Task: estimate the r2SCAN molecular dynamics result for a primary knock-on hafnium atom in hafnium dioxide (HfO2) (baddeleyite structure, monoclinic, a < b < c, β = 99°, O coordination 7, 192 atoms at 0 K, recoil vector about 3° from [-100], angle to nearest bond 46°, passing the O atom 3.4 Å ahead at a distance of 0.9 Å).
Answer: peak kinetic energy of the most energetic secondary recoil for a primary recoil of 11.9 eV 1.8 eV, peak kinetic energy of the most energetic secondary recoil for a primary recoil of 14.3 eV 1.1 eV, peak kinetic energy of the most energetic secondary recoil for a primary recoil of 17.2 eV 1.6 eV, peak kinetic energy of the most energetic secondary recoil for a primary recoil of 20.6 eV 2.3 eV, peak kinetic energy of the most energetic secondary recoil for a primary recoil of 24.8 eV 3.1 eV and peak kinetic energy of the most energetic secondary recoil for a primary recoil of 29.7 eV 4.0 eV

Task: estimate the r2SCAN molecular dynamics result for a recoiling Si atom in Si2N2O (sinoite structure, axes c < b < a, bonded to 3 N and 1 O, 200-atom cell at 0 K, kicked along [0.15 0.22 -1], 48° from pointing at a bonded neighbour, on a line that passes 0.8 Å from the N atom 3.1 Å ahead).
Answer: peak kinetic energy of the most energetic secondary recoil for a primary recoil of 35.7 eV 5.3 eV, peak kinetic energy of the most energetic secondary recoil for a primary recoil of 42.8 eV 7.6 eV, peak kinetic energy of the most energetic secondary recoil for a primary recoil of 51.4 eV 10.6 eV, peak kinetic energy of the most energetic secondary recoil for a primary recoil of 56.3 eV 12.5 eV and peak kinetic energy of the most energetic secondary recoil for a primary recoil of 61.6 eV 14.6 eV

Q: What does r2SCAN molecular dynamics give for a primary knock-on silicon atom in silicon carbide (SiC) in P6_3mc (polytype 4H, PKA site: one of the inequivalent sites, coordination: 4 C, cell: 192 atoms, 0 K, recoil angle: ~3° to [0001] and 3° to a bonded neighbor's direction, impact parameter: 0.1 Å to C at 1.9 Å along the recoil axis)?
A: The peak kinetic energy of the most energetic secondary recoil for a primary recoil of 35.7 eV is 21.2 eV, the peak kinetic energy of the most energetic secondary recoil for a primary recoil of 42.8 eV is 26.4 eV, the peak kinetic energy of the most energetic secondary recoil for a primary recoil of 51.4 eV is 32.8 eV, the peak kinetic energy of the most energetic secondary recoil for a primary recoil of 56.3 eV is 36.5 eV, the peak kinetic energy of the most energetic secondary recoil for a primary recoil of 61.6 eV is 40.5 eV and the peak kinetic energy of the most energetic secondary recoil for a primary recoil of 67.5 eV is 45.0 eV.